Simulation summary

a freestanding HfO2 membrane with (111) faces and 10 cation layers, derived from the polar oIII polymorph (Pca2_1) (spontaneous polarization along c, positive termination gains 1 F⁻ and negative termination has 1 O swapped for F, both per 45 Å²) was studied in r2SCAN+rVV10 (remark: not checked against measurements), where its mean nearest-neighbor cation–anion distance in cation layer 1 from the polarization's positive face equals 2.111 angstrom, its mean nearest-neighbor cation–anion distance in cation layer 2 from the polarization's positive face equals 2.130 angstrom, its mean nearest-neighbor cation–anion distance in cation layer 3 from the polarization's positive face equals 2.132 angstrom, its mean nearest-neighbor cation–anion distance in cation layer 4 from the polarization's positive face equals 2.131 angstrom, its mean nearest-neighbor cation–anion distance in cation layer 5 from the polarization's positive face equals 2.131 angstrom and its mean nearest-neighbor cation–anion distance in cation layer 6 from the polarization's positive face equals 2.131 angstrom.